DFT results

diniobium carbide (Nb2C) [Pnnm] | MACE-MPA-0 (machine-learned potential) | volume: 14.0 Å³ per atom
BaIrRhO6 [P312], +1% strain along the [0001] axis, no transverse cell relaxation | PBEsol | density of states within about 0.2 eV of the Fermi level: 0.671 states/eV per atom | energy relative to the unstrained cell: 0.407 meV/atom | uniaxial stress, positive in tension: 0.894 GPa